{"formula": "TaRhCo4", "sg": "#216", "case": "Mo atom occupying a Ta lattice site, 1/4 substitution", "xc": "MACE-MPA-0 (machine-learned potential)", "energy of substitution [eV]": 1.15}
{"formula": "Ba2SrSb2", "sg": "P-3m1", "case": "Sn substituting for Sb, 1 in 12", "xc": "DFT (LDA)", "remark": "doubtful: it includes the strain energy of another functional's geometry", "energy of substitution [eV]": 1.57}
{"formula": "hexagonal LiO", "case": "K atom occupying a Li lattice site (site 2 of 2), 1/16 substitution", "xc": "DFT-HSE06", "energy of substitution [eV]": 4.12}
{"formula": "wurtzite InAs", "sg": "#186", "case": "Se atom occupying an In lattice site, 1/18 substitution", "xc": "vdW-DF2", "remark": "doubtful: it includes the strain energy of another functional's geometry", "energy of substitution [eV]": 1.73}
{"formula": "2H-MoTe2", "sg": "#194", "case": "Y atom occupying a Mo lattice site, 1/8 substitution", "xc": "r2SCAN+rVV10", "energy of substitution [eV]": -0.40}
{"formula": "YAlO3", "sg": "Pnma", "case": "B substituting for Al, 1 in 8", "xc": "DFT (LDA)", "remark": "doubtful: it includes the strain energy of another functional's geometry", "energy of substitution [eV]": 3.83}
{"formula": "In5NAs4", "sg": "#82", "case": "Hg atom occupying an In lattice site (next to 4 As), 1/20 substitution", "xc": "vdW-DF2", "energy of substitution [eV]": 1.57}
{"formula": "orthorhombic SrHfO3", "sg": "#62", "case": "Mn atom occupying a Hf lattice site, 1/8 substitution", "xc": "r2SCAN+rVV10", "energy of substitution [eV]": 5.47}